{"formula": "tetragonal AgBa2NRu", "sg": "P4/mmm, tetragonal", "xc": "r2SCAN+rVV10", "plasma frequency [eV]": 4.05, "rms Fermi velocity [×10⁵ m/s]": 6.15, "resistivity times mean free path [×10⁻¹⁶ Ω m²]": 19.5, "lowest plasma frequency [eV]": 2.49, "highest plasma frequency [eV]": 6.07, "resistivity times mean free path along best axis [×10⁻¹⁶ Ω m²]": 9.38}
{"formula": "orthorhombic Ga3Mg8Zn2", "sg": "Cmmm, orthorhombic", "xc": "DFT-r2SCAN", "plasma frequency [eV]": 4.89, "rms Fermi velocity [×10⁵ m/s]": 7.10, "resistivity times mean free path [×10⁻¹⁶ Ω m²]": 15.6, "lowest plasma frequency [eV]": 4.36, "highest plasma frequency [eV]": 5.35, "resistivity times mean free path along best axis [×10⁻¹⁶ Ω m²]": 13.1}
{"formula": "tetragonal FeNiV2", "sg": "P4/mmm, tetragonal", "xc": "DFT-r2SCAN", "plasma frequency [eV]": 5.04, "rms Fermi velocity [×10⁵ m/s]": 3.45, "resistivity times mean free path [×10⁻¹⁶ Ω m²]": 7.21, "lowest plasma frequency [eV]": 4.90, "highest plasma frequency [eV]": 5.31, "resistivity times mean free path along best axis [×10⁻¹⁶ Ω m²]": 6.29}
{"formula": "Ti5C3As2", "sg": "R-3m", "xc": "DFT-r2SCAN", "plasma frequency [eV]": 3.68, "rms Fermi velocity [×10⁵ m/s]": 3.29, "resistivity times mean free path [×10⁻¹⁶ Ω m²]": 13.2, "lowest plasma frequency [eV]": 3.61, "highest plasma frequency [eV]": 3.81, "resistivity times mean free path along best axis [×10⁻¹⁶ Ω m²]": 10.4}
{"formula": "monoclinic As2PdSc6Se3", "sg": "C2/m, monoclinic", "xc": "DFT-r2SCAN", "plasma frequency [eV]": 2.49, "rms Fermi velocity [×10⁵ m/s]": 3.09, "resistivity times mean free path [×10⁻¹⁶ Ω m²]": 26.4, "lowest plasma frequency [eV]": 1.91, "highest plasma frequency [eV]": 2.84, "resistivity times mean free path along best axis [×10⁻¹⁶ Ω m²]": 22.3}
{"formula": "monoclinic Ni2RhSe6", "sg": "C2/m, monoclinic", "xc": "r2SCAN+rVV10", "plasma frequency [eV]": 3.21, "rms Fermi velocity [×10⁵ m/s]": 5.49, "resistivity times mean free path [×10⁻¹⁶ Ω m²]": 28.5, "lowest plasma frequency [eV]": 2.58, "highest plasma frequency [eV]": 3.56, "resistivity times mean free path along best axis [×10⁻¹⁶ Ω m²]": 23.5}
{"formula": "orthorhombic IrRh4Zn", "sg": "Pmmm, orthorhombic", "xc": "DFT-r2SCAN", "plasma frequency [eV]": 5.52, "rms Fermi velocity [×10⁵ m/s]": 3.64, "resistivity times mean free path [×10⁻¹⁶ Ω m²]": 6.51, "lowest plasma frequency [eV]": 4.77, "highest plasma frequency [eV]": 6.59, "resistivity times mean free path along best axis [×10⁻¹⁶ Ω m²]": 4.90}
{"formula": "tetragonal Al2AuMn", "sg": "P4/mmm, tetragonal", "xc": "DFT-r2SCAN", "plasma frequency [eV]": 4.71, "rms Fermi velocity [×10⁵ m/s]": 6.38, "resistivity times mean free path [×10⁻¹⁶ Ω m²]": 14.9, "lowest plasma frequency [eV]": 4.45, "highest plasma frequency [eV]": 5.19, "resistivity times mean free path along best axis [×10⁻¹⁶ Ω m²]": 13.0}
{"formula": "SrPF", "sg": "Cmcm", "xc": "DFT-r2SCAN", "plasma frequency [eV]": 3.75, "rms Fermi velocity [×10⁵ m/s]": 8.51, "resistivity times mean free path [×10⁻¹⁶ Ω m²]": 33.0, "lowest plasma frequency [eV]": 0.13, "highest plasma frequency [eV]": 5.98, "resistivity times mean free path along best axis [×10⁻¹⁶ Ω m²]": 15.1}
{"formula": "CuIn3", "sg": "Pnma", "xc": "DFT-r2SCAN", "plasma frequency [eV]": 6.77, "rms Fermi velocity [×10⁵ m/s]": 10.3, "resistivity times mean free path [×10⁻¹⁶ Ω m²]": 11.6, "lowest plasma frequency [eV]": 5.42, "highest plasma frequency [eV]": 7.49, "resistivity times mean free path along best axis [×10⁻¹⁶ Ω m²]": 9.70}
{"formula": "tetragonal AuGe3Ni4Y2", "sg": "P-4m2, tetragonal", "xc": "DFT-r2SCAN", "plasma frequency [eV]": 4.49, "rms Fermi velocity [×10⁵ m/s]": 4.36, "resistivity times mean free path [×10⁻¹⁶ Ω m²]": 11.1, "lowest plasma frequency [eV]": 3.70, "highest plasma frequency [eV]": 4.84, "resistivity times mean free path along best axis [×10⁻¹⁶ Ω m²]": 9.34}
{"formula": "orthorhombic Se4Sn2Y", "sg": "Cmcm, orthorhombic", "xc": "r2SCAN+rVV10", "plasma frequency [eV]": 2.46, "rms Fermi velocity [×10⁵ m/s]": 4.17, "resistivity times mean free path [×10⁻¹⁶ Ω m²]": 35.5, "lowest plasma frequency [eV]": 2.31, "highest plasma frequency [eV]": 2.60, "resistivity times mean free path along best axis [×10⁻¹⁶ Ω m²]": 32.5}